Computed values

compound & symmetry & method & mean Rb Bader volume [Å^3] & mean Li Bader volume [Å^3] & mean Sb Bader volume [Å^3] \\
\hline
Rb$_{5}$LiSb$_{2}$ & P6$_{3}$/mmc & r²SCAN+rVV10 & 36.0 & 5.0 & 82.7 \\